Calculated properties

Crystal; Space group; Case; Method; Remark; Result
amorphous In-Ga oxide (In:Ga = 1:2); -; "O atom (bonded to 2 In and 1 Ga; 2.87 Å from the defect) at interstitial H (charge -1; as H on metal; nearest metals In at 1.8 Å, Ga at 1.9 Å, Ga at 3.2 Å, In at 3.3 Å and Ga at 3.7 Å)"; r2SCAN meta-GGA; "such values missed their lab check; a learned potential made the glass; usually not the lowest form at this charge"; "quadrupole coupling C_Q of ¹⁷O 5.18 MHz; field-gradient asymmetry η 0.87"
gaseous Rh(C5Me5)(CO)2; -; name: dicarbonyl(pentamethylcyclopentadienyl)rhodium; binary-encounter-Bethe (BEB) theory on Hartree-Fock orbitals with an ωB97M-V threshold; "not checked against measurements; Hartree-Fock's electronic state may differ from DFT's"; "total electron-impact ionization cross section at 8 eV 0.347 Å²; total electron-impact ionization cross section at 10 eV 1.06 Å²; total electron-impact ionization cross section at 12 eV 2.12 Å²; total electron-impact ionization cross section at 15 eV 4.35 Å²; total electron-impact ionization cross section at 20 eV 10.7 Å²; total electron-impact ionization cross section at 30 eV 21.1 Å²"
Pd2In3; P-3m1; at the r2SCAN equilibrium geometry; LAK + Boltzmann transport with a constant mean free path; not checked against measurements; "transverse orbital magnetoresistance Δρ/ρ (averaged over three axes, with field times mean free path at 100 T nm) 1.0 %; transverse orbital magnetoresistance Δρ/ρ (averaged over three axes, with field times mean free path at 1000 T nm) 33 %; longitudinal orbital magnetoresistance Δρ/ρ (averaged over three axes, with field times mean free path at 100 T nm) 0.49 %; longitudinal orbital magnetoresistance Δρ/ρ (averaged over three axes, with field times mean free path at 1000 T nm) 11 %"
non-crystalline In–Ga–Zn oxide with [In]:[Ga]:[Zn] = 1:3:2; -; "O atom (neighbours In at 2.11 Å (which has 5 O), Ga at 2.12 Å (5 O), Zn at 2.18 Å (5 O), In at 2.24 Å (3 O); 2.36 Å from the defect) at an O vacancy holding one H (charge -1; as H on metal; the missing O was bonded to 2 In, 1 Ga and 1 Zn; nearest metals In at 2.0 Å, In at 2.2 Å, Ga at 2.2 Å, Zn at 2.3 Å and Ga at 3.5 Å)"; r2SCAN ΔSCF; "not checked against measurements; a learned potential made the glass; metals trap two of the electrons, and in HSE06 such forms are almost never as stable as charge +1; without the cell's charged background, about 0.2 eV higher per unit of positive charge"; core-level O 1s binding-energy shift (relative to its element's mean in the defect-free film) -1.09 eV
BaCeO3 in its perovskite form; -; SG Pnma, stress = 0; r2SCAN+rVV10; not checked against measurements; "effective coordination number of Ce 6; largest displacement of Ce from its ideal site 0.00 Å; largest displacement of O from its ideal site 0.51 Å"
free pair of neutral nitrogen and xenon atoms; -; lowest-energy state found, with respect to the isolated atoms; scalar-relativistic ωB97M-V; not checked against measurements; "interaction energy (1.8 Å apart) 2.766 eV; interaction energy (2 Å apart) 2.099 eV; interaction energy (2.2 Å apart) 1.509 eV; interaction energy (2.4 Å apart) 0.826 eV; interaction energy (2.6 Å apart) 0.426 eV; interaction energy (2.8 Å apart) 0.203 eV"
untwisted bilayer WSe2 with stacking sequence AbA-AbA; -; biaxial strain ε = -4%, site order: bottom to top, uppercase = anion; optB86b-vdW; "not checked against measurements; sensitive to the choice of valence shells"; "energy relative to AbA BcB stacking 60.66 meV per unit cell; interlayer spacing between the facing atomic planes 3.800 Å"
Hf2Al3; Fdd2; relaxed using the r2SCAN functional, c the shortest axis and b the longest; PBEsol + Boltzmann transport with a constant mean free path; the same calculation in r2SCAN missed its lab check; "ordinary weak-field Hall coefficient at 295 K (negative if electron-like) (field along a) 4.73 ×10⁻¹⁰ m³/C; ordinary weak-field Hall coefficient at 295 K (negative if electron-like) (field along b) 3.07 ×10⁻¹⁰ m³/C; ordinary weak-field Hall coefficient at 295 K (negative if electron-like) (field along c) 6.09 ×10⁻¹⁰ m³/C; ordinary weak-field Hall coefficient at 295 K (negative if electron-like) (averaged over directions) 4.63 ×10⁻¹⁰ m³/C"
hcp cobalt; P6_3/mmc; Li substitutional; RPBE; this method missed its lab check; "lowest principal value of the elastic dipole (positive if it expands the crystal) 0.3 eV; middle principal value of the elastic dipole (positive if it expands the crystal) 0.3 eV; highest principal value of the elastic dipole (positive if it expands the crystal) 1.1 eV"
amorphous HfO2 surface with an OH density of 6.7 nm⁻²; -; "reaction [C6H13S]* + HfCp(NMe2)3 → NMe2* + [C6H13S]Hf(C5H5)(NMe2)2 (HfCp(NMe2)3 = (cyclopentadienyl)tris(dimethylamido)hafnium) at a full inhibitor layer of hexanethiol (bound by HexSH + OH* → C6H13S* + H2O; 4.2 per nm²), 1.19 nm² supercell"; optB88-vdW//r2SCAN+rVV10; "not checked against measurements; a higher saddle may lie on the way; from a constrained structure, not a true saddle; one patch of a glass that a learned potential made"; "transition-state energy (relative to the separated reactants) 1.86 eV; activation barrier (from the adsorbed state) 2.83 eV"
B1 MgO with 2 substitutional Be on the Mg sublattice per 16-formula-unit supercell; -; single quasirandom cell, (111) film, biaxial strain ε_∥ = +1%, SG P1; DFT-LDA; not checked against measurements; "strain energy relative to the stress-free cell 3.9 meV per formula unit; mean in-plane stress (positive if tensile) 3.5 GPa"
Ni-substituted m-phase HfO2 (P21/c) with a Ni cation fraction of 9.38% and a compensating O-vacancy fraction of 4.69%; -; zero stress, one Hf29Ni3O61 special quasirandom structure (SQS); r2SCAN+rVV10; an electronic state is unsure; "mean static permittivity (at fixed strain) 16.4; lowest principal static permittivity (at fixed strain) 14.3; middle principal static permittivity (at fixed strain) 17.0; highest principal static permittivity (at fixed strain) 17.8"